Calculated properties

Calculations on a Cl substitutional on C in CN2Ti3 (space group P21/m) (1 of 4 replaced) with PBEsol yield a density of states within about 0.4 eV of the Fermi level of 0.373 states/eV per atom.